r²SCAN+rVV10 predicts that LaCa4Te5 [I4/mmm] has a ρ of 4.81 g/cm³, an energy relative to competing phases of 18 meV per atom, a cohesion energy of 4.45 eV atom⁻¹ and a N(E_F) of 0.19 per eV per atom.

r2SCAN meta-GGA gives the (20-25) BeCu4Er surface [R3m] a γ_surf of 1.80 J/m².

r²SCAN+U gives CrBaTeO6 [C2] a net magnetic moment μ of 0.00 μB/atom.

r2SCAN meta-GGA gives the (010) Th3SrAs4 surface [Pmmm] a r2SCAN E_ads(CO2, molecular) of -1.90 eV.

HSE06 hybrid DFT gives Zr16ZnPb15O48 [Imm2] a calculated E_g of 4.02 eV.

r²SCAN with independent particles and HSE06's gap, at long wavelengths predicts that stannite CuZn2GaSe4 [I-42m] (gap: HSE06, wavelength: 589, thickness: 500) has a static refractive index in the independent-particle approximation of 2.61 and a zero-frequency birefringence at the independent-particle level of 0.024.

r²SCAN+rVV10 predicts that BeLiN [P2_1/c] has an elongation of the Wulff shape of 1.22, a flatness of the equilibrium crystal shape of 1.748, a Wulff area fraction of the main facet family of 36 %, an average surface energy of the equilibrium crystal shape of 1.25 J/m², a formation energy of a 5-nanometer particle of -0.932 eV atom⁻¹ and a Wulff crystal sphericity of 0.86.

r2SCAN meta-GGA gives the (0001) InZnNd surface [P6_3/mmc] a γ_surf of 1.12 J/m².

r2SCAN meta-GGA predicts that Sr5Ga6O14 [Cmc21] has a shear modulus μ of 25 GPa and an E-modulus of 68 GPa.

r2SCAN meta-GGA gives the (100) PtNiLa3 surface [P2_1/m] a γ_surf of 0.61 J/m².

HSE06 hybrid DFT gives Zn2GeTe4 [I-42m] a calculated minimum direct energy gap of 1.69 eV and a calculated fundamental gap including spin–orbit effects of 0.95 eV.

HSE06 hybrid DFT gives Sn3WO6 [R-3] a volume of 15.0 Å^3/atom.

r²SCAN+rVV10 predicts that the (10-10) wurtzite ZnS surface has an EA (semi-local DFT) of 3.57 eV and an ionization energy (IE) calculated with a semilocal XC functional of 6.35 eV. In the lab, ZnS (phase not stated) shows an ionisation energy of 7.5 eV (photothreshold). In the lab, ZnS (zincblende, F-43m) shows an electron affinity of 3.9 eV.

G₀W₀@r²SCAN (with r²SCAN's spin-orbit coupling added) gives SnTi2PbO6 [P4mm] a calculated E_g^dir (G0W0+SOC) of 3.36 eV and a calculated energy difference between the lowest direct and fundamental quasiparticle gaps (G₀W₀ including spin–orbit coupling) of 0.76 eV.

QSGW with the vertex gives Ga3SiCN3 [Pm] a quasiparticle band gap from QSGW including vertex corrections of 4.42 eV and a minimum direct band gap from QSGW with vertex corrections of 4.42 eV.

r2SCAN meta-GGA predicts that the (011) AgY4S2 surface [Cmcm] has a γ_surf of 1.02 J/m².

r2SCAN meta-GGA predicts that NiTiGe [Pnma] has a net magnetic moment μ of 0.00 μB/atom.

r2SCAN meta-GGA gives In3Ag2 [P-3m1] a formation energy per atom of 0.00 eV atom⁻¹.

r2SCAN meta-GGA gives rhombohedral UCdO4 a shear modulus μ of 50 GPa and an E-modulus of 136 GPa.

r2SCAN meta-GGA gives Pd6MnZr [P4/mmm] a volume of 15.5 Å^3/atom.

HSE06 hybrid DFT gives IrSrO4 [C2/c] a calculated E_g of 1.92 eV.

an optimally tuned hybrid with spin-orbit coupling gives GaAlSb2 [P-4m2] a calculated E_g of 0.93 eV.

r²SCAN+U predicts that GeV3O9 [P4/ncc] has a net magnetic moment μ of 0.00 μB/atom.

DFT (PBEsol) gives Hf6BeSb2 [P-62m] a volume of 19.9 Å^3/atom.

r2SCAN meta-GGA gives Al5Pt2Ba [Immm] a ρ of 6.88 g/cm³, an energy relative to competing phases of -48 meV per atom, a cohesion energy of 4.79 eV atom⁻¹ and a N(E_F) of 0.27 per eV per atom.

DD-RSH-CAM with spin-orbit coupling predicts that GaInO3 II has a calculated DD-RSH-CAM minimum direct gap minus fundamental gap of 0.22 eV.

r2SCAN meta-GGA gives CdCa2N2 [I4/mmm] a ΔE for the lowest-energy site swap of two unlike atoms of 2.73 eV.

r2SCAN meta-GGA predicts that TiMg6O8 [Fm-3m] has a ρ of 3.57 g/cm³, an energy relative to competing phases of 32 meV per atom and a cohesion energy of 5.54 eV atom⁻¹.

RPBE predicts that the (001) Au5Pd6Nb surface [Cmmm] has a γ_surf of 0.92 J/m².

r2SCAN meta-GGA predicts that the (133) surface of BaPd2Zn2 [Fddd] has a vacuum work function of 3.26 eV.

r2SCAN meta-GGA gives Y3Sc5O12 [Ia-3d] a ρ of 4.35 g/cm³, an energy relative to competing phases of 112 meV per atom and a cohesion energy of 7.08 eV atom⁻¹.

r2SCAN meta-GGA gives Rh3NbTa2 [Pmma] a volume of 15.6 Å^3/atom.